Calculated properties

1. tetragonal V4CrFe3 [P4/mmm, no. 123], neutral vanadium-site vacancy (v_V) (8-fold site), 32-atom simulation cell: PBEsol (remark: doubtful) net spin magnetization integrated over the cell 1.333 μ_B
2. monoclinic TaNbSnO6 [C2, no. 5]: MACE-MPA-0 (machine-learned potential) B0 92 GPa
3. tetragonal BaCaRh2Ge2 [P4mm, no. 99]: r²SCAN-L density of states within about 0.4 eV of the Fermi energy 0.514 states/eV per atom
4. orthorhombic PtAuAg2 [Pmm2, no. 25], neutral Ag-site vacancy (V_Ag) (next to 6 Ag, 2 Au and 4 Pt), 32-atom simulation cell: r2SCAN density of states within about 0.4 eV of the Fermi energy 0.365 states/eV per atom
5. CsCr5S8 [C2/m], Cl substituting for S (site 1 of 4), 12.5% Cl: r2SCAN (remark: not the ground state) unit cell dimension a 18.30 Å, b lattice parameter 3.524 Å, c 8.881 Å, average distance from the dopant site to its 4 nearest neighbors 2.586 Å, atomic volume change ΔΩ/Ω0 2.254 %
6. orthorhombic RbSrCl3(001) slab [Pnma, no. 62], film 7.6 angstroms in thickness: r2SCAN computed VBM–CBM gap 5.27 eV
7. rhombohedral PdPt3Se8 [R-3, no. 148]: MACE-MPA-0 (machine-learned potential) shear modulus (VRH average) 29.13 GPa, Young's modulus (Voigt–Reuss–Hill average) 78.75 GPa, highest Γ-point phonon frequency of the simulation cell 180.4 cm-1, ΔE_mix vs. Pbca PdSe2 and Pbca PtSe2 -2.004 meV atom⁻¹, Poisson's ratio (Voigt–Reuss–Hill average) 0.351, polycrystalline P-wave velocity 3.729 km s⁻¹
8. tetragonal Sc5SiS4(110) slab [I4/m, no. 87], film 17.5 angstroms in thickness: MS-B86bl electron work function 2.40 eV